Calculated properties

[harmonic transition-state theory on r2SCAN+rVV10//rev-vdW-DF2] reaction Ir(acac)(CO)2* → Ir(acac)(CO)* + CO* on Ir(211) precovered with 7.7 CO per nm², 1.82 nm² cell, acac: acetylacetonate (remark: the same calculation in rev-vdW-DF2 missed its lab check on clean surfaces' barriers; an adsorbed state may be short-lived; it may split as it lands; may be too fast, as any rise to the separated fragments isn't counted): log10 k_fwd (s⁻¹) at 200 °C = 12.8, log10 k_fwd (s⁻¹) at 300 °C = 12.8, log10 k_fwd (s⁻¹) at 400 °C = 12.9
[harmonic transition-state theory on rev-vdW-DF2] Al(N(CH3)2)Cl* → Al(N(CH3)2)* + Cl* on Al-terminated Ni2Al3(10-11) (remark: this method missed its lab check on barriers): log10 k_fwd (s⁻¹) at 200 °C = 7.9, log10 k_fwd (s⁻¹) at 300 °C = 8.7, log10 k_fwd (s⁻¹) at 400 °C = 9.3, common logarithm of the rate constant of the back reaction in s⁻¹ per site, at 300 °C and unit coverages = 8.8
[harmonic transition-state theory on rev-vdW-DF2] reaction Ru(cyclo[C(CHCH3)CHCHCHCH])* → Ru* + cyclo[C(CHCH3)CHCHCHCH]* on Ru/Si-terminated CsCl-type RuSi(110) precovered with 12.3 Si per nm², cell cross-section 0.97 nm^2 (remark: this method missed its lab check on clean surfaces' barriers; the surface itself rearranges): log10 k_fwd (s⁻¹) at 200 °C = 0.2, log10 k_fwd (s⁻¹) at 300 °C = 2.6, log10 k_fwd (s⁻¹) at 400 °C = 4.3, common logarithm of the rate constant of the back reaction in s⁻¹ per site, at 300 °C and unit coverages = 1.6
[harmonic transition-state theory on RPBE//rev-vdW-DF2] the reaction Al(N(CH3)2)3Cl* → Al(N(CH3)2)2Cl* + N(CH3)2* on Al-terminated D023-ZrAl3(110): log10 k_fwd (s⁻¹) at 200 °C = 9.7, log10 k_fwd (s⁻¹) at 300 °C = 10.2, log10 k_fwd (s⁻¹) at 400 °C = 10.6, common logarithm of the rate constant of the back reaction in s⁻¹ per site, at 300 °C and unit coverages = -3.1
[harmonic transition-state theory on rev-vdW-DF2] reaction Cu(P(CH3)3)(acac)* → Cu(P(CH3)3)* + acac* on Al-terminated θ-CuAl2(001) precovered with 1.6 acac per nm², 1.83 nm² cell, acac: acetylacetonate (remark: this method missed its lab check on clean surfaces' barriers; the surface itself rearranges; an adsorbed state may be short-lived; it may split as it lands; the layer rearranges into a higher form than its reference, and a lower one may exist; only an estimate, as no saddle converged; may be too fast, as any rise to the separated fragments isn't counted): log10 k_fwd (s⁻¹) at 200 °C = 10.2, log10 k_fwd (s⁻¹) at 300 °C = 10.6, log10 k_fwd (s⁻¹) at 400 °C = 10.9
[harmonic transition-state theory on optB88-vdW//rev-vdW-DF2] AlH(CH3)2* ⟶ AlH(CH3)* + CH3* on Al/Sc-terminated Al3Sc(111) with an Cl areal density of 8.6 atoms per nm², cell cross-section 1.16 nm^2 (remark: the same calculation in rev-vdW-DF2 missed its lab check on clean surfaces' barriers): log10 k_fwd (s⁻¹) at 200 °C = -1.7, log10 k_fwd (s⁻¹) at 300 °C = 0.7, log10 k_fwd (s⁻¹) at 400 °C = 2.3
[harmonic transition-state theory on RPBE//rev-vdW-DF2] reaction Ni(CH2CHCH2)2* → Ni(CH2CHCH2)* + CH2CHCH2* on Ni-terminated δ-Ni2Si(100) (axes b < a < c) precovered with 6.7 CH3 per nm², cell cross-section 1.05 nm^2 (remark: the layer rearranges into a higher form than its reference, and a lower one may exist; DFT didn't follow the whole path; may be too fast, as any rise to the separated fragments isn't counted; the reactant is unbound in this method, so this means little): log10 k_fwd (s⁻¹) at 200 °C = -18.7, log10 k_fwd (s⁻¹) at 300 °C = -13.5, log10 k_fwd (s⁻¹) at 400 °C = -9.9
[harmonic transition-state theory on RPBE//rev-vdW-DF2] the reaction PtI* → Pt* + I* on Pt(111): log10 k_fwd (s⁻¹) at 200 °C = 7.2, log10 k_fwd (s⁻¹) at 300 °C = 8.1, log10 k_fwd (s⁻¹) at 400 °C = 8.7, common logarithm of the rate constant of the back reaction in s⁻¹ per site, at 300 °C and unit coverages = 10.3